Computed values

According to r2SCAN, the point defect v<sub>Al</sub><sup>0</sup> in delafossite AgAlO<sub>2</sub> (R-3m, rhombohedral) (Al-rich) has an unrelaxed formation energy E<sub>f</sub> of 12.93 eV and a Δμ<sub>tot</sub> of 2.9 μ_B.
At the r²SCAN with HSE06 band edges level, F on S's site in Cu2MgSiSe3S (Cm) (in the growth that favours it most) shows a formation energy at the VBM for charge state +1 of 1.11 eV and a formation energy at the VBM for charge state -1 of 3.72 eV.
At the HSE06 level, the point defect Cl<sub>O</sub> in calcium scandium oxide CaSc<sub>2</sub>O<sub>4</sub> (Cmcm, orthorhombic) (Wyckoff position 4c at (0, 0.45, 0.25)) (remark: further charges may be stable) shows an ε(+1/0) − E<sub>v</sub> of 4.46 eV and a donor ionization energy (+1/0) of 0.03 eV.
At the r²SCAN with HSE06 band edges level, the point defect P<sub>i</sub> in α-Si<sub>3</sub>N<sub>4</sub> (P31c, trigonal) (remark: further charges may be stable) shows a PL band width W(300 K) for hole capture by the -1 state of 0.70 eV.
According to r2SCAN, maricite-type AgMgVO<sub>4</sub> has an E<sub>f</sub> of -2.23 eV per atom.
At the HSE06 level, the point defect C<sub>O</sub> in β-SnB<sub>4</sub>O<sub>7</sub> (Wyckoff site 4b, x = 0.22, y = 0.87, z = 0.27) (remark: further charges may be stable) shows an acceptor ionization energy (0/-1) of 1.00 eV, an E<sub>c</sub> − ε(0/-1) of 3.79 eV, an ε(-1/-2) − E<sub>v</sub> of 2.21 eV and an E<sub>c</sub> − ε(-1/-2) of 2.58 eV.
At the r²SCAN with HSE06 band edges level, Tb on Cu's site in Cu3NbSe2S2 (Cmm2) (site 4c at 0.25 0.25 0.48) (remark: further charges may be stable) shows a PL band width W(300 K) for electron capture by the +2 state of 0.21 eV.
According to r²SCAN with HSE06 band edges, the point defect B<sub>Si</sub> in spodumene (LiAlSi<sub>2</sub>O<sub>6</sub>) (remark: further charges may be stable) has a zero-phonon line for electron capture in charge state 0 of 5.77 eV, a Franck–Condon shift for electron capture at charge 0 of 1.65 eV, a mean energy of the phonons coupled to electron capture by a center of charge 0 of 89 meV, a lower limit of the Huang-Rhys parameter for electron capture at q = 0 of 18.6, a classical ΔE<sub>b</sub> for nonradiative electron capture at charge 0 of 2.57 eV and a PL peak position for radiative electron capture by the 0 charge state of 4.12 eV.
According to r2SCAN, the (001) surface plane of Ca-Rh-Zn-Ga compound Ca<sub>2</sub>Rh<sub>4</sub>ZnGa<sub>3</sub> (P-4m2, tetragonal) (Ga-terminated, with 2 Rh beneath) has a work function φ of 4.43 eV.
At the r2SCAN level, a (111)-oriented Sr(NO<sub>3</sub>)<sub>2</sub> surface (Pa-3, cubic) (terminated by 3 O, with 3 O and 3 N beneath) shows a change in distance of the outermost O atoms from the slab midplane on relaxation of -0.17 Å.
According to r²SCAN with HSE06 band edges, the point defect v<sub>Cu</sub> in Cu<sub>2</sub>MgSiS<sub>4</sub> (Pmn2<sub>1</sub>, orthorhombic) has an acceptor ionization energy (0/-1) of 0.21 eV and an E<sub>c</sub> − ε(0/-1) of 2.85 eV.
At the r²SCAN+rVV10 with HSE06 band edges level, the point defect v<sub>S</sub> in Ag<sub>2</sub>In<sub>2</sub>Te<sub>3</sub>S (C2, monoclinic) (Δμ at the growth limit of lowest defect ΔH<sub>f</sub>) shows a formation energy at the VBM for charge state +2 of 1.19 eV, a formation energy at the VBM for charge state 0 of 1.09 eV, a formation energy at the VBM for charge state -1 of 2.10 eV and a formation energy at the VBM for charge state -2 of 3.34 eV.
According to DD-RSH-CAM, the point defect Se<sub>As</sub> in calcium gallium arsenide CaGa<sub>2</sub>As<sub>2</sub> (R-3m, rhombohedral) has an ε(+1/0) − E<sub>v</sub> of 0.37 eV and a donor ionization energy (+1/0) of 0.01 eV.
At the r2SCAN level, a (100)-oriented ordered Mg<sub>0.5</sub>Zn<sub>0.5</sub>O surface (Pna2<sub>1</sub>, orthorhombic) (MgZnO<sub>2</sub>-terminated, with MgZnO<sub>2</sub> beneath) shows an energy of occupied surface states above the valence band maximum of 0.43 eV and a mean in-plane tensile surface stress of -1.3 N/m.
According to r²SCAN+rVV10, the thallium protactinium iodide TlPaI<sub>6</sub> (C2/m, monoclinic) has an exfoliation energy (E<sub>exf</sub>) of 11.8 meV Å⁻², an energy of exfoliation of 88 meV/atom and an ionisation energy I of the free-standing layer of 6.59 eV.
According to HSE06, the point defect Se<sub>Zn</sub> in zinc beryllium selenide ZnBe<sub>3</sub>Se<sub>4</sub> (P-43m, cubic) (remark: further charges may be stable) has an ε(+2/+1) − E<sub>v</sub> of 0.40 eV, an E<sub>c</sub> − ε(+2/+1) of 3.16 eV, an ε(+1/0) − E<sub>v</sub> of 0.96 eV, a donor ionization energy (+1/0) of 2.60 eV, an ε(0/-2) − E<sub>v</sub> of 2.25 eV and an E<sub>c</sub> − ε(0/-2) of 1.31 eV.